Calculated properties

Calculations on cubic HfTa₃N₄ [Pm-3m, no. 221] with r2SCAN yield an avg. imaginary dielectric constant from band-to-band transitions (800–2500 nm) of 17.7, a ⟨σ_abs⟩/V over the 700–1350 nm band for a small sphere in H₂O of 0.46 μm² per μm³ and a ⟨σ_abs⟩/V over the 400–700 nm band for a small sphere in H₂O of 13.5 μm² per μm³.
With r2SCAN, we obtain for TaMnPd6 [P4/mmm] an avg. imaginary dielectric constant from band-to-band transitions (800–2500 nm) of 20.8, a ⟨σ_abs⟩/V over the 700–1350 nm band for a small sphere in H₂O of 2.24 μm² per μm³ and a ⟨σ_abs⟩/V over the 400–700 nm band for a small sphere in H₂O of 8.9 μm² per μm³.
Calculations on tetragonal Ta₂Ru [I4/mmm, no. 139] with r2SCAN yield an avg. imaginary dielectric constant from band-to-band transitions (800–2500 nm) of 34.5, a ⟨σ_abs⟩/V over the 700–1350 nm band for a small sphere in H₂O of 5.3 μm² per μm³ and a ⟨σ_abs⟩/V over the 400–700 nm band for a small sphere in H₂O of 8.6 μm² per μm³.
Calculations on hexagonal Nb₆GaC₄ [P6₃/mmc, no. 194] with r2SCAN yield an avg. imaginary dielectric constant from band-to-band transitions (800–2500 nm) of 46.9, a ⟨σ_abs⟩/V over the 700–1350 nm band for a small sphere in H₂O of 4.2 μm² per μm³ and a ⟨σ_abs⟩/V over the 400–700 nm band for a small sphere in H₂O of 13.1 μm² per μm³.
Calculations on tetragonal SrLaBi [I4/mmm, no. 139] with r2SCAN yield an avg. imaginary dielectric constant from band-to-band transitions (800–2500 nm) of 9.4, a ⟨σ_abs⟩/V over the 700–1350 nm band for a small sphere in H₂O of 9.57 μm² per μm³ and a ⟨σ_abs⟩/V over the 400–700 nm band for a small sphere in H₂O of 12.4 μm² per μm³.
Calculations on tetragonal BiSc₄Te₃ [I4/mmm, no. 139] with r2SCAN yield an avg. imaginary dielectric constant from band-to-band transitions (800–2500 nm) of 4.9, a ⟨σ_abs⟩/V over the 700–1350 nm band for a small sphere in H₂O of 16.3 μm² per μm³ and a ⟨σ_abs⟩/V over the 400–700 nm band for a small sphere in H₂O of 14.1 μm² per μm³.
With r2SCAN, we obtain for orthorhombic NbReSi [Ima2, no. 46] an avg. imaginary dielectric constant from band-to-band transitions (800–2500 nm) of 33.3, a ⟨σ_abs⟩/V over the 700–1350 nm band for a small sphere in H₂O of 3.13 μm² per μm³ and a ⟨σ_abs⟩/V over the 400–700 nm band for a small sphere in H₂O of 8.0 μm² per μm³.
With r2SCAN, we obtain for trigonal Hf₆CN₂ [P-31m, no. 162] an avg. imaginary dielectric constant from band-to-band transitions (800–2500 nm) of 30.9, a ⟨σ_abs⟩/V over the 700–1350 nm band for a small sphere in H₂O of 8.2 μm² per μm³ and a ⟨σ_abs⟩/V over the 400–700 nm band for a small sphere in H₂O of 18.1 μm² per μm³.